DFT-PBE run on zircon-type cerium vanadate finished: elastic tensor component C33 = 270 GPa, elastic tensor component C44 = 38.4 GPa, elastic tensor component C66 = 12.2 GPa
MS2 run on chalcopyrite CuInSe2 in I-42d finished: elastic tensor component C33 = 78.6 GPa, elastic tensor component C44 = 31.5 GPa, elastic tensor component C66 = 31.1 GPa
DFT-PBEsol run on cubic bismuth germanate in I-43d, #220 finished: elastic tensor component C33 = 117 GPa, elastic tensor component C44 = 41.4 GPa, elastic tensor component C66 = 41.4 GPa; vs experiment: C44 = 43.6 GPa (single crystal, 298 K)
DFT-PBE run on tetragonal copper(II) metaarsenite in P42/mbc, #135 finished: elastic tensor component C33 = 124 GPa, elastic tensor component C44 = 6.0 GPa, elastic tensor component C66 = 8.9 GPa